Task: estimate the r2SCAN on HSE06 geometries result for a Pt-on-Mg substitution in periclase (MgO) (charge 0, spin 1, about Oh symmetry).
Answer: total net spin on magnesium atoms 0.02 electrons, total net spin on oxygen atoms 0.67 electrons and total net spin on platinum atoms 1.31 electrons

Task: estimate the r2SCAN on HSE06 geometries result for the Sn–Mg complex (Sn_Zn–Mg_Zn) in wurtzite ZnO (charge +1, spin 1/2, about Cs symmetry) (remark: probably depends on the cell's size).
Answer: total net spin on magnesium atoms 0.01 electrons, total net spin on oxygen atoms 0.60 electrons, total net spin on tin atoms 0.14 electrons and total net spin on zinc atoms 0.25 electrons